Computed values

With transition-state theory on r²SCAN+rVV10, we obtain for the reaction NH2* → NH* + H* (decomposition of an adsorbed fragment; the group's H moves to a surface Ge atom that is two bonds from its site, and its N atom bonds to a surface Ge atom that is bonded to its site) at neighbouring atoms of two dimers in one row (Ge-NH2 and Ge-H) on clean Ge(001)-(2×1) apart from the reaction site (in-plane supercell area 2.56 nm²) (remark: this method missed its lab check on barriers; a spin crossing wasn't calculated; a state with two lone dangling bonds may have a lower, spin-polarized form; may be too high, as neighbouring dimers tilt alike at a saddle) a log10(k/s⁻¹) at 300 °C of -3.7, a log10(k/s⁻¹) at 400 °C of -1.3 and a log10(k/s⁻¹) at 500 °C of 0.4.
With transition-state theory on rev-vdW-DF2//r²SCAN+rVV10, we obtain for the reaction ZrCl4 → ZrCl3* + Cl* (dissociative adsorption) on bare anatase TiO2(101) (1.16 nm² cell) (remark: r2SCAN+rVV10 missed its lab check on barriers; a higher saddle may lie on the way) a log10 k for the surface reaction of the adsorbed reactant (k in s⁻¹, 100 °C) of 2.4, a log10 k for the surface reaction of the adsorbed reactant (k in s⁻¹, 200 °C) of 4.9, a log10 k for the surface reaction of the adsorbed reactant (k in s⁻¹, 300 °C) of 6.4 and a log10 k for the surface reaction of the adsorbed reactant (k in s⁻¹, 400 °C) of 7.6.
Calculations on the etch step HF(g) → F (on 1 In) + H (on 1 O) (HF splitting its H-F bond, starting over In and O) on fluorinated bixbyite In2O3(111), with 10.1 F per nm² (1.78 nm² cell) with transition-state theory on r²SCAN+rVV10 (remark: not checked against measurements; a higher saddle may lie on the way; the surface has many forms, and lower ones may exist) yield a log10 k (k in s⁻¹) at 25 °C, starting from the adsorbed state of 2.8, a log10 k (k in s⁻¹) at 250 °C, starting from the adsorbed state of 7.2 and a log10 k (k in s⁻¹) at 600 °C, starting from the adsorbed state of 9.5.
With transition-state theory on rev-vdW-DF2//r²SCAN+rVV10, we obtain for the reaction O-H* + O-Zn(OH)* → (O)2Zn* + H2O (condensation; following O-H* + ZnMe2 → O-ZnMe* + CH4 and then O-ZnMe* + H2O → O-Zn(OH)* + CH4; the grafted Zn is bonded to one O and one OH of the surface) on wurtzite-phase ZnO(0001) ALD starting surface with 5.6 bridging hydroxyls (OH) per nm² (in-plane supercell area 1.08 nm²) (remark: not checked against measurements; may be largely strain; the polar slab has an unscreened field; the products lie above the transition state) a log10(k/s⁻¹) at 100 °C of -1.5, a log10(k/s⁻¹) at 200 °C of 1.4, a log10(k/s⁻¹) at 300 °C of 3.3 and a log10(k/s⁻¹) at 400 °C of 4.6.
Calculations on the reaction CH3* + H* → CH4(g) (recombinative desorption) at two bonded surface atoms (Ga-CH3 and As-H) on otherwise bare GaAs(110) with its in-plane lattice constants changed by +1.5% (in-plane supercell area 1.39 nm²) with transition-state theory on ωB97M-V//r²SCAN+rVV10 (remark: r2SCAN+rVV10 missed its lab check on barriers; a higher saddle may lie on the way) yield a log10(k/s⁻¹) at 400 °C of -0.3, a log10(k/s⁻¹) at 550 °C of 2.2 and a log10(k/s⁻¹) at 700 °C of 3.9.
With transition-state theory on ωB97M-V//r²SCAN+rVV10, we obtain for the reaction O-H* + SiH3(NiPr2) → O-SiH3* + HNiPr2 (first ligand exchange) on GaN(0001) surface with OH on three out of every four top Ga atoms and H2O on the fourth (in-plane supercell area 1.05 nm²) (remark: r2SCAN+rVV10 missed its lab check on barriers; other bonds change too; the polar slab has an unscreened field) a base-10 logarithm of the rate constant (s⁻¹) at 100 °C, with an intermediate as the initial state of 8.5, a base-10 logarithm of the rate constant (s⁻¹) at 200 °C, with an intermediate as the initial state of 9.3, a base-10 logarithm of the rate constant (s⁻¹) at 300 °C, with an intermediate as the initial state of 9.9 and a base-10 logarithm of the rate constant (s⁻¹) at 400 °C, with an intermediate as the initial state of 10.3.
With transition-state theory on RPBE//r²SCAN+rVV10, we obtain for the reaction O-H* + O-Cu(acac)* → (O)2Cu* + Hacac (later ligand exchange; following O-H* + Cu(acac)2 → O-Cu(acac)* + Hacac; the grafted Cu is bonded to one O and one OH of the surface) on a-SiO2 with 4.1 OH/nm² (in-plane supercell area 1.45 nm²) (remark: r2SCAN+rVV10 missed its lab check on barriers; may be largely strain; one patch of a glass that a learned potential made; the products lie above the transition state) a log10(k/s⁻¹) at 100 °C of 2.2, a log10(k/s⁻¹) at 200 °C of 4.2, a log10(k/s⁻¹) at 300 °C of 5.6 and a log10(k/s⁻¹) at 400 °C of 6.5.
With transition-state theory on HSE06-D3(BJ)//r²SCAN+rVV10, we obtain for the reaction O-H* + O-Y(C5H5)2* → (O)2Y(C5H5)* + CpH (later ligand exchange; following O-H* + YCp3 → O-Y(C5H5)2* + CpH; the grafted Y is bonded to one O and one OH of the surface) on bixbyite-structure Y2O3(111) surface hydroxylated with 3.1 bridge-bonded OH per nm² (in-plane supercell area 1.94 nm²) (remark: r2SCAN+rVV10 missed its lab check on barriers) a log10(k/s⁻¹) at 100 °C of -11.9, a log10(k/s⁻¹) at 200 °C of -6.7, a log10(k/s⁻¹) at 300 °C of -3.3 and a log10(k/s⁻¹) at 400 °C of -0.9.